Simulation summary

Crystal  Symmetry  System  Method  Remark  Defect formation energy [eV]
SnGe<sub>3</sub>Te<sub>4</sub>  No. 8  neutral Ge self-interstitial, supercell size: 24 atoms, reference: pure elements  BLYP  doubtful: it includes the strain energy of another functional's geometry  3.7